| Crystal | Space group | Case | Method | Remark | Result |
|---|---|---|---|---|---|
| Si(111) with one H bonded to every outermost Si atom | - | etch step (*Si)3SiCl + Cl2(g) → (*Si)2SiCl2 + *SiCl (Cl2 breaking the Si-Si back bond), 1.15 nm² surface cell | HSE06-D3(BJ)//r2SCAN+rVV10 | r2SCAN+rVV10 missed its lab check on barriers; a lower path may exist | reaction barrier with respect to the adsorbed reactant 1.17 eV; transition state energy with respect to the separated reactants 0.92 eV; Ea,overall (largest rise from any state to a later one) 1.17 eV |
| amorphous InGaZnO4 of low density (5.53 g/cm³) | - | In atom (neighbours O at 2.08, 2.15, 2.25 and 2.30 Å; nearest metal Zn at 2.91 Å; 3.59 Å from the defect) with the most spin in its sphere at an O vacancy holding one H (charge 0; as H on metal; the missing O was bonded to 2 In and 1 Ga; nearest metals Ga at 1.7 Å, In at 2.6 Å, Ga at 2.9 Å, Zn at 3.2 Å and Ga at 3.5 Å) | HSE06 on r2SCAN geometries | a learned potential made the glass; it may ionize in a larger cell; this form is never the stable one in HSE06 | Ns↑ − Ns↓ in the atom's PAW sphere 0.184 electrons; atomic p spin population (PAW sphere) 0.049 electrons; d spin density integrated over the atom's PAW sphere 0.000 electrons |
| wurtzite AlN doped with 8.33% B on the cation sites | - | (0001) layer biaxially strained by -1%, one Al44B4N48 quasirandom cell, no configurational averaging | LDA | not checked against measurements | open-circuit longitudinal sound velocity along the c axis 11.30 km s⁻¹ |
| (2×2)-O/Ru(0001) (0.25 ML, hcp hollow) | - | O atom (in OH; bonded to H, and to 2 Ru of the surface) of the adsorbed product of the step H2O → OH* + H* (H2O dissociates at a bond to H), adsorption density 0.99 nm⁻² | PBEsol ΔSCF on r2SCAN+rVV10 geometries | the product may have lower forms | binding energy of the O 1s photoemission line (zero at the Fermi level, calibrated using one measured line) 530.98 eV |
| bare molybdenum(110) | - | (cyclopentadienyl)trimethoxohafnium adsorbed, 1.12 nm² supercell | r2SCAN+rVV10 | - | change in the surface-normal dipole moment per cell on adsorption, positive if its positive end is on the vacuum side 0.69 e Å; Δφ on adsorption -1.14 eV; ZPE correction to E_ads 0.05 eV; harmonic adsorption entropy at 250 °C and 1 bar -291 J/(mol K) |
| zinc-blende Ge0.5Si0.5 | - | Sr_Ge defect | HSE06 | not converged with the cell's size | E(0/−) - E_VBM 0.44 eV; E_CBM - E(0/−) 0.66 eV |
| gaseous AlH(SiMe3) | - | name: hydrido(trimethylsilyl)aluminium | ωB97M-V//ωB97X-D3(BJ) | - | Al 3p contribution to the orbital occupied by the extra electron at the optimized anion geometry 52 %; Al 3s contribution to the orbital occupied by the extra electron at the optimized anion geometry 25 %; Si 3p contribution to the orbital occupied by the extra electron at the optimized anion geometry 8 %; proportion of the additional electron's orbital in the relaxed negative ion not described by the free atoms' occupied shells 4 %; r_rms (added-electron orbital, anion at its optimized geometry) 2.2 Å |
| amorphous oxide of In and Zn in the atomic ratio 2:1 | - | O atom (neighbours Zn at 1.98 Å (which has 4 O), Zn at 2.03 Å (5 O), In at 2.21 Å (6 O), In at 2.30 Å (5 O); 2.4 Å from the defect) at interstitial H (charge 0; as H on metal; nearest metals Zn at 1.7 Å, In at 2.3 Å, Zn at 2.4 Å, Zn at 2.6 Å and In at 3.2 Å) | r²SCAN | a learned potential made the glass; the structure isn't a minimum in HSE06; this form is never the stable one in HSE06 | oxygen-17 isotropic hyperfine coupling (HFC) -24.1 MHz; ¹⁷O HFC tensor principal value of least magnitude -8.6 MHz; oxygen-17 principal hyperfine parameter A of intermediate magnitude -9.2 MHz; principal ¹⁷O hyperfine coupling constant of largest magnitude -54.6 MHz |
| SiO2/4H-SiC(11-20) | - | C atom (bonded to 4 Si at 1.75 to 1.93 Å; 1.7 Å from the defect's centre; 2.3 Å into the 4H-SiC from the interface) at a Si dangling bond (backed by three C) (charge +1; 1.1 Å into the 4H-SiC from the interface) in a stack | r2SCAN ΔSCF on HSE06 geometries | atoms' shifts narrowly missed their lab check; one small model of the interface | C 1s core-level shift relative to the same atom in the defect-free structure 1.14 eV |
| amorphous HfO2 with 6.7 OH per nm² | - | reaction O-H* + HfCl4 → O-HfCl3* + HCl at a full inhibitor layer of pyrrole (bound by pyrrole + OH* → C4H4N* + H2O; 3.3 per nm²), less one molecule per cell,, 1.19 nm² cell, gas at 10 Pa | transition-state theory on ωB97M-V//r2SCAN+rVV10 | not checked against measurements; one patch of a glass that a learned potential made; with estimated vibrations | log10(net TOF / s⁻¹) at 150 °C, without competing reactions -5.8; log10(net TOF / s⁻¹) at 250 °C, without competing reactions -2.2; log10(net TOF / s⁻¹) at 350 °C, without competing reactions 0.3 |
| BHOC(CF3)(CHC(CF3)(O))* → hfac* + BH* on Ir(111) | - | hfac: hexafluoroacetylacetonate | rev-vdW-DF2 | not checked against measurements | reaction energy relative to isolated adsorbed species, without coadsorbate interactions 0.13 eV |
| 4H-SiC | P63mc, #186 | N_C–O_i, 4H polytype, charge +1, on the C site with 4 Si at 1.88 to 1.90 Å, atom: O with 1 C at 1.42 Å and 1 Si at 1.59 Å, part of the defect | PBEsol ΔSCF on r2SCAN geometries | such values missed their lab check | ΔEB(O 1s) relative to O_C (q = +2) -1.27 eV |
| nickel silicide (NiSi) | Pnma, #62 | (001)-oriented surface, outer planes as cut: Si/Ni/Ni/Si at depths of 0.0/0.6/1.3/1.9 Å, axes: 5.2 × 3.4 × 5.6 Å | rev-vdW-DF2 | not checked against measurements | specific surface energy 2.08 J/m2 |
| phosphosilicate glass (P/Si molar ratio 0.125, simulated as Si32P4O74) | - | reaction P=O + H2O → P(OH)-OH of one molecule with one P=O bond, lowest identified by screening such bonds | rev-vdW-DF2 on r2SCAN+rVV10 geometries | the same calculation in r2SCAN+rVV10 missed its lab check on reaction energies; the glass is a bond-switching model | ΔE_rxn (vs. free molecule + empty glass, negative = favourable) -0.05 eV |
| isolated neutral Ne–Cs diatomic system | - | lowest potential curve found, separated-atom asymptote set to zero | scalar-relativistic r2SCAN | not checked against measurements | V(r = 0.6 Å) 621.5 eV; V(r = 0.7 Å) 388.1 eV; V(r = 0.8 Å) 241.3 eV; V(r = 0.9 Å) 149.8 eV; V(r = 1 Å) 95.00 eV; V(r = 1.1 Å) 62.25 eV |
| solid Hf(C16H20)(BH4)2 (C16H20 has SMILES CC(C)(c1ccc[cH-]1)C(C)(C)c1ccc[cH-]1) | - | molecular solid in P-1, primitive cell of 2 formula units, assumed to pack like the corresponding zirconium compound | rev-vdW-DF2 | this method missed its lab check on differences between like compounds; this functional's sublimation energies depend on the pseudopotentials | static sublimation energy without vibrational contributions 135.4 kJ/mol; enthalpy of sublimation at 298 K, estimated as the static sublimation energy minus 2RT 130.4 kJ/mol; cohesive energy of the crystal relative to unrelaxed molecules 138.1 kJ/mol; intramolecular energy change on going from the crystal conformation to the relaxed gas-phase conformation -2.7 kJ/mol |